Calculated properties

Q: What does RPBE give for transgranular (lattice) diffusion of Ag in fcc Au (remark: the same calculation in r2SCAN missed its lab check)?
A: The migration energy of the Ag–vacancy pair on Au sites is 0.50 eV.